Calculations on ScNbCo4 (F-43m) with WC yield a DOS within ~0.2 eV of EF of 1.303 states/eV per atom.
With GGA-PBEsol, we obtain for titanium palladium nickel silicide (Ti2PdNiSi4) (Pm) a DOS within ~0.2 eV of EF of 0.587 states/eV per atom.
Calculations on Ti2Te3 (R-3) (-1.5% biaxial strain in the (10-10) plane) with r²SCAN yield a DOS within ~0.2 eV of EF of 0.672 states/eV per atom, an E_strain of 4.076 meV/atom and a mean in-plane normal stress in the tension-positive convention of -1.770 GPa.
With GGA-PBEsol, we obtain for CdAg3 intermetallic (C2/m) a DOS within ~0.2 eV of EF of 0.248 states/eV per atom, an average Fermi velocity of 12.61 10⁵ m/s and a ΔE relative to Pm-3m of 9.04 meV/atom.
Calculations on B2 GaCo (Pm-3m) (+3.6% [001] uniaxial strain) with GW (G₀W₀@PBE) yield a DOS within ~0.2 eV of EF of 0.589 states/eV per atom and an average Fermi velocity of 2.589 10⁵ m/s.
Calculations on niobium tin selenide (NbSn2Se6) (C2/m) (pressure: 0.5 GPa) with rev-vdW-DF2 yield a DOS within ~0.2 eV of EF of 0.289 states/eV per atom.
With PBEsol+SOC, we obtain for PtAuNiGa intermetallic (P4/nmm) a DOS within ~0.2 eV of EF of 0.474 states/eV per atom.
With revTPSS, we obtain for NbMoIr6 intermetallic (P-6m2) (+2.4% [1-100] uniaxial strain) (remark: doubtful: the average over energy may be far from the value at the Fermi level itself, and can even change the other way) a DOS within ~0.2 eV of EF of 0.493 states/eV per atom.
With rSCAN, we obtain for Nb2RuMo intermetallic (P4/mmm) a DOS within ~0.2 eV of EF of 0.419 states/eV per atom and an average Fermi velocity of 4.157 10⁵ m/s.
Calculations on Fe4Ir3Ni intermetallic (I4/mmm) with GGA-PBEsol (remark: not the ground state) yield a DOS within ~0.2 eV of EF of 1.168 states/eV per atom, a spin polarization near the Fermi level of 20.98 % and a maximum spin magnetic moment on a single atom of 2.141 μ_B.
With GGA-PBEsol, we obtain for CoPd2 intermetallic (I4/mmm) a DOS within ~0.2 eV of EF of 0.961 states/eV per atom, an average Fermi velocity of 3.785 10⁵ m/s, a spin polarization near the Fermi level of -66.96 %, a GH of 90.17 GPa, an isotropic Young's modulus in the Voigt–Reuss–Hill (VRH) scheme of 236.3 GPa and an elastic modulus C11 of 355.5 GPa.
As measured, PdMn (P4/mmm) has an ordered moment of 4.4 μB (for Mn, neutron diffraction). With WC, we obtain for CsCl-type PdMn (remark: not the ground state) a DOS within ~0.2 eV of EF of 0.581 states/eV per atom, a spin polarization near the Fermi level of -54.56 % and a maximum spin magnetic moment on a single atom of 3.780 μ_B.
With r²SCAN, we obtain for Co4NiAl5 (P4/mmm) a DOS within ~0.2 eV of EF of 0.505 states/eV per atom.
With r²SCAN, we obtain for cadmium platinum gallium germanide (Cd3PtGa3Ge2) (P-62m) (pressure: 9 GPa) (remark: doubtful) a DOS within ~0.2 eV of EF of 0.329 states/eV per atom.
In experiments on unstrained Fe0.5Ni0.5 (alloy, Fm-3m), the ordered moment is 2.54 μB (single crystal, for Fe, 300 K, disordered, neutron scattering). With HSE, we obtain for tetrataenite (NiFe) (+2.4% [001] uniaxial strain) a DOS within ~0.2 eV of EF of 0.381 states/eV per atom, a spin polarization near the Fermi level of -49.32 % and a maximum spin magnetic moment on a single atom of 3.036 μ_B.
Calculations on barium ruthenium cobalt oxide (Ba2RuCoO6) (Fm-3m) with r²SCAN yield a DOS within ~0.2 eV of EF of 0.647 states/eV per atom, a spin polarization near the Fermi level of -1.19 % and a maximum spin magnetic moment on a single atom of 2.947 μ_B.
With GGA-PBEsol, we obtain for Y4SeTe2 (R-3m) a DOS within ~0.2 eV of EF of 0.896 states/eV per atom, a GH of 31.20 GPa, an isotropic Young's modulus in the Voigt–Reuss–Hill (VRH) scheme of 80.31 GPa, an elastic modulus C11 of 103.0 GPa, an elastic modulus C12 of 28.54 GPa and an elastic modulus C13 of 50.74 GPa.
With HSE, we obtain for Al2CoPt2MnTi2 (P-4m2) a DOS within ~0.2 eV of EF of 0.064 states/eV per atom, a spin polarization near the Fermi level of 82.41 % and a maximum spin magnetic moment on a single atom of 1.854 μ_B.
With HSE, we obtain for Pd3Cu7 intermetallic (C2/m) (+1.2% [001] uniaxial strain) a DOS within ~0.2 eV of EF of 0.207 states/eV per atom, an E_strain of 0.996 meV/atom and a uniaxial stress σ (positive in tension) of 1.948 GPa.
Calculations on titanium ruthenium cobalt silicide (TiRuCo2Si5) (P3m1) with MS2 yield a DOS within ~0.2 eV of EF of 0.275 states/eV per atom.
With r2SCAN-L, we obtain for Zr3Ru2Pt (P4/mmm) (+3% biaxial strain in the (001) plane, other dimensions held) a DOS within ~0.2 eV of EF of 0.764 states/eV per atom, an E_strain of 36.84 meV/atom and a mean in-plane normal stress in the tension-positive convention of 10.23 GPa.
Calculations on tin manganese telluride (Sn2MnTe4) (R-3m) with rev-vdW-DF2 yield a DOS within ~0.2 eV of EF of 0.420 states/eV per atom, a spin polarization near the Fermi level of 48.98 % and a maximum spin magnetic moment on a single atom of 3.602 μ_B.
Calculations on hafnium niobium telluride (Hf2Nb3Te4) (Cm) with r²SCAN yield a DOS within ~0.2 eV of EF of 0.392 states/eV per atom.
Calculations on Ba2FePtO6 (Fm-3m) (-0.8% biaxial strain in the (110) plane) with GGA-PBEsol yield a DOS within ~0.2 eV of EF of 0.449 states/eV per atom, a spin polarization near the Fermi level of -12.42 %, a maximum spin magnetic moment on a single atom of 3.359 μ_B, an E_strain of 1.672 meV/atom and a mean in-plane normal stress in the tension-positive convention of -2.319 GPa.
Calculations on Cu2AuGeTe4 (I-42m) with r²SCAN yield a DOS within ~0.2 eV of EF of 0.450 states/eV per atom.
With MS2, we obtain for Ga2Sb2NP3 (P3m1) a DOS within ~0.2 eV of EF of 0.204 states/eV per atom.
With HSE, we obtain for Ti3Mo4 intermetallic (I4/mmm) (+1.6% equibiaxial strain in (001)) a DOS within ~0.2 eV of EF of 0.741 states/eV per atom, an E_strain of 8.316 meV/atom and a mean in-plane normal stress in the tension-positive convention of 5.351 GPa.
Calculations on WSi (P213) (+4.5% uniaxial strain along [111]) with TPSS yield a DOS within ~0.2 eV of EF of 0.611 states/eV per atom.
With HSE12s, we obtain for ReAu3Cu (C2/c) a DOS within ~0.2 eV of EF of 0.276 states/eV per atom, a spin polarization near the Fermi level of 3.47 % and a maximum spin magnetic moment on a single atom of 2.462 μ_B.
Calculations on RaN2 (C2/c) (+0.75% biaxial strain in the (010) plane) with GGA-PBEsol yield a DOS within ~0.2 eV of EF of 0.567 states/eV per atom, an E_strain of 0.422 meV/atom and a mean in-plane normal stress in the tension-positive convention of 0.637 GPa.
With r²SCAN, we obtain for fcc neptunium dihydride (+2.4% equibiaxial strain in (001)) (remark: not the ground state) a DOS within ~0.2 eV of EF of 0.888 states/eV per atom, an average Fermi velocity of 1.755 10⁵ m/s, a spin polarization near the Fermi level of 64.37 % and a maximum spin magnetic moment on a single atom of 3.591 μ_B.
Calculations on barium strontium rhodium oxide (BaSrRh2O6) (P3m1) (+2.4% equibiaxial strain in (0001)) with GGA-PBEsol yield a DOS within ~0.2 eV of EF of 0.587 states/eV per atom, an E_strain of 6.737 meV/atom and a mean in-plane normal stress in the tension-positive convention of 3.329 GPa.